With r2SCAN on HSE06 geometries, we obtain for a calcium atom occupying a zirconium lattice site next to an oxygen-site vacancy in m-ZrO2 (charge +1, spin 1/2, on the O site with 3 Zr at a mean 2.09 Å, about C1 symmetry, nucleus: Zr with 7 O at 2.03 to 2.27 Å, 2.15 Å from the atom with the most spin) (remark: this charge is never the stable one; the isotropic part is numerically unsure by about 3 MHz; the isotropic part lacks core polarization; in a test radical the isotropic part was over 25% off the all-electron value) an a_iso(⁹¹Zr) of 9.48 MHz.